Simulation summary

r2SCAN meta-GGA run on Nb (Im-3m), H migration by the interstitial mechanism, at the highest saddle for diffusion in three dimensions, H next to 5 Nb finished: nearest H–Nb separation = 1.88 Å, distance between the H atom and the closest Nb site of the perfect lattice = 1.74 Å, H jump distance = 1.17 Å